Calculated properties

| Formula | Symmetry | System | Method | Remark | Defect formation energy [eV] |
|---|---|---|---|---|---|
| BaH4O3 | Pmc21 | neutral H vacancy defect (VH) (site 3 of 3), vs. pure elements, 32 atoms/cell | vdW-DF | doubtful: it includes the strain energy of another functional's geometry | 2.66 |